Calculated properties

- AlPd12Mg3 (space group P4/mmm, #123), Mg_Pd× (site 5 of 5), 32-atom supercell: r2SCAN density of electronic states g(E) within roughly 0.4 eV on either side of the Fermi level 0.673 states/eV per atom
- A15 IrMo3, Bi_Mo, substituted fraction x = 1/24: LDA density of electronic states g(E) within roughly 0.4 eV on either side of the Fermi level 1.048 states/eV per atom
- BiTi7 (space group I4/mmm, #139), V_Ti× (next to 4 Bi and 8 Ti), 32-atom supercell: r2SCAN density of electronic states g(E) within roughly 0.4 eV on either side of the Fermi level 1.217 states/eV per atom
- Ba2CaFeO6 (space group Fm-3m), neutral Ca-on-Ba antisite, 30-atom cell: r2SCAN density of electronic states g(E) within roughly 0.4 eV on either side of the Fermi level 0.378 states/eV per atom, spin polarization P close to the Fermi level -88.12 %, total spin moment per cell 12 Bohr magnetons, maximum local spin moment 2.407 Bohr magnetons
- NbNi (space group Pmma): LDA density of electronic states g(E) within roughly 0.4 eV on either side of the Fermi level 1.000 states/eV per atom
- MoTiSe3Te (space group P3m1, #156): vdW-DF3-opt2 density of electronic states g(E) within roughly 0.4 eV on either side of the Fermi level 0.398 states/eV per atom
- ZnCa2SrN (space group Pmmm, #47), C_N, substituted fraction x = 1/6: HSE06 density of electronic states g(E) within roughly 0.4 eV on either side of the Fermi level 0.559 states/eV per atom
- indium antimonide-IV (space group Cmcm, #63), Li_In (site 1 of 2), substituted fraction x = 1/12: HISS density of electronic states g(E) within roughly 0.4 eV on either side of the Fermi level 0.264 states/eV per atom
- InSrBa2 (space group P4/mmm, #123), Sn_In, with 25% tin: LDA density of electronic states g(E) within roughly 0.4 eV on either side of the Fermi level 1.171 states/eV per atom
- Ti3InAl4N8 (space group P3m1): r2SCAN density of electronic states g(E) within roughly 0.4 eV on either side of the Fermi level 0.249 states/eV per atom, spin polarization P close to the Fermi level 49.10 %, maximum local spin moment 0.668 Bohr magnetons, alloy formation enthalpy from the P3m1 parent compounds TiAlN2 and InAlN2 29.29 meV/atom
- Ti5B6 (space group Cmmm, #65), Hf_Ti (site 3 of 3), substituted fraction x = 1/20: PBEsol density of electronic states g(E) within roughly 0.4 eV on either side of the Fermi level 0.488 states/eV per atom
- Cu3AsS4 (space group I-42m), Bi substituting for As, 1 in 4: HSE06 density of electronic states g(E) within roughly 0.4 eV on either side of the Fermi level 0.145 states/eV per atom
- Al6RhGe2 (space group P31m, #157), V_Ge×, 54-atom supercell: HSE06 density of electronic states g(E) within roughly 0.4 eV on either side of the Fermi level 0.206 states/eV per atom
- ZnLa3O (space group Imma, #74), La_Zn×, 30-atom supercell: HSE06 density of electronic states g(E) within roughly 0.4 eV on either side of the Fermi level 0.556 states/eV per atom
- ZnIr4Nb5 (space group P4/mmm, #123), V_Nb× (site 1 of 3), 40-atom supercell: PBEsol density of electronic states g(E) within roughly 0.4 eV on either side of the Fermi level 0.746 states/eV per atom
- Nb2Ta3N5 (space group P-6m2, #187), C_N (next to 6 Nb), with 6.67% carbon: PBEsol density of electronic states g(E) within roughly 0.4 eV on either side of the Fermi level 0.220 states/eV per atom
- In2Au4ScLa (space group R-3m, #166): HISS density of electronic states g(E) within roughly 0.4 eV on either side of the Fermi level 0.352 states/eV per atom
- AlPtO4 (space group I41md, #109), S_O (next to 2 Al and 1 Pt), substituted fraction x = 1/16: r2SCAN density of electronic states g(E) within roughly 0.4 eV on either side of the Fermi level 0.418 states/eV per atom
- WSr2O4 (space group Fmmm, #69): TM density of electronic states g(E) within roughly 0.4 eV on either side of the Fermi level 0.352 states/eV per atom
- In11Ti5 (space group P4mm, #99): LDA density of electronic states g(E) within roughly 0.4 eV on either side of the Fermi level 0.600 states/eV per atom
- Ru2La2CGe2 (space group C2/m, #12), B_C, substituted fraction x = 1/4: rev-vdW-DF2 density of electronic states g(E) within roughly 0.4 eV on either side of the Fermi level 0.501 states/eV per atom
- lanthanum cuprate (space group Cmce, #64), Ir_Cu, substituted fraction x = 1/4: HSE06 density of electronic states g(E) within roughly 0.4 eV on either side of the Fermi level 0.050 states/eV per atom
- AgRhF6 (space group R-3, #148): vdW-DF2 density of electronic states g(E) within roughly 0.4 eV on either side of the Fermi level 0.665 states/eV per atom, spin polarization P close to the Fermi level -45.43 %, maximum local spin moment 0.860 Bohr magnetons
- VTiHf3N5 (space group R3m, #160), Vac_V×, 40-atom supercell: PBEsol density of electronic states g(E) within roughly 0.4 eV on either side of the Fermi level 0.389 states/eV per atom
- Ta2Hf3Ge3 (space group P63/mcm, #193), As_Ge, substituted fraction x = 1/12: HSE06 density of electronic states g(E) within roughly 0.4 eV on either side of the Fermi level 0.430 states/eV per atom
- VBr2I (space group Cmcm, #63), Se_Br, substituted fraction x = 1/16: MVS density of electronic states g(E) within roughly 0.4 eV on either side of the Fermi level 0.574 states/eV per atom, spin polarization P close to the Fermi level 99.50 %, total spin moment per cell 15.01 Bohr magnetons, maximum local spin moment 1.890 Bohr magnetons
- Mo15Si2Sb10 (space group Cm, #8), middle impurity pair: HSE06 density of electronic states g(E) within roughly 0.4 eV on either side of the Fermi level 0.387 states/eV per atom
- In3PdCa3Ge2 (space group P31m, #157), V_Ge×, 27-atom supercell: SOGGA density of electronic states g(E) within roughly 0.4 eV on either side of the Fermi level 0.346 states/eV per atom
- La5As4Bi (space group R-3m, #166), V_La× (site 1 of 3), 40-atom supercell: r2SCAN+SOC density of electronic states g(E) within roughly 0.4 eV on either side of the Fermi level 0.377 states/eV per atom
- AlAgY (space group P31m, #157): HSE12s density of electronic states g(E) within roughly 0.4 eV on either side of the Fermi level 0.474 states/eV per atom
- CrTi3Zr2N6 (space group Amm2, #38), V_N× (site 5 of 6), 24-atom supercell: r2SCAN density of electronic states g(E) within roughly 0.4 eV on either side of the Fermi level 0.379 states/eV per atom, spin polarization P close to the Fermi level -2.68 %, total spin moment per cell 5.812 Bohr magnetons, maximum local spin moment 3.144 Bohr magnetons
- Co6Nb5Ti (space group Immm, #71): PBEsol density of electronic states g(E) within roughly 0.4 eV on either side of the Fermi level 0.942 states/eV per atom